monoclinic AlB3N3P (No. 8) by GFN1-xTB (tight binding) (remark: without LO-TO splitting) → top zone-centre optical mode 1146 cm-1